| compound | case | method | remark | adatom detachment energy (one atom, final state an isolated adatom) [eV] |
|---|---|---|---|---|
| Mo_4/β-Si$_{3}$N$_{4}$(0001) (bare surface) | best structure from the search, no reaction with the substrate | DFT (PBEsol) | the same calculation in r2SCAN+rVV10 missed its lab check; an atom lies within the surface; includes a change of depth between the clusters; the intact adatom is only metastable; the surface is metastable, as it has a lower form | 0.12 |